Simulation summary

Crystal; System; Theory; Remark; Total reaction energy of the layer divided by its number of molecules [eV]; Reaction energy for re-adsorption of the most weakly bound molecule [eV]
OH-covered Cu2O(100) (5.6 bridging OH per nm²), a model for native Cu oxide; full inhibitor layer of bis(dimethylamino)dimethylsilane (bound by SiMe2(NMe2)2 + H* → SiC4H12N* + C2H7N), 1.4 molecules per nm² in a 1.43 nm² surface cell; HSE06-D3(BJ)//r²SCAN+rVV10; r2SCAN+rVV10 missed its lab check on layers' densities and losses; -1.43; -1.49
amorphous HfO2 with 6.7 OH per nm²; full inhibitor layer of hexafluoroacetylacetone (enol) (bound by Hhfac + OH* → C5HO2F6* + H2O), 1.19 nm² cell, 2.5 molecules per nm²; rev-vdW-DF2//r²SCAN+rVV10; "r2SCAN+rVV10 missed its lab check on layers' densities and losses; one patch of a glass that a learned potential made"; -0.62; -0.53
a-Al2O3 with an OH site density of 7.2 sites/nm²; full inhibitor layer of butanoic acid (bound by nPrCOOH + OH* → C4H7O2* + H2O), 4.5 molecules per nm² in a 1.11 nm² surface cell; r²SCAN+rVV10; "this method missed its lab check on layers' densities and losses; one patch of a glass that a learned potential made; the slab has a lower form"; -0.57; -0.58
Si(100)-(2×1), with one H on each dimer atom; full inhibitor layer of butanal (bound by butanal + H* → C4H9O*), 1.18 nm² cell, 6.8 molecules per nm²; r²SCAN+rVV10; "this method missed its lab check on layers' densities and losses; this layer may not form"; -1.90; -1.83